DFT results

formula; system; functional; remark; ¹⁷O quadrupole coupling constant (C_Q) [MHz]; EFG asymmetry parameter η
amorphous InGaZnO4 (a-InGaZnO4); "O atom (bonded to 2 In, 1 Ga and 1 Zn; 2.76 Å from the defect) at an O vacancy holding two H (charge 0; as two H on metals; the missing O was bonded to 2 Ga and 1 Zn; nearest metals Ga at 1.9 Å, Zn at 2.1 Å, Ga at 2.5 Å, Ga at 3.1 Å and Zn at 3.4 Å)"; DFT-r2SCAN; "such values missed their lab check; a learned potential made the glass"; 2.09; 0.71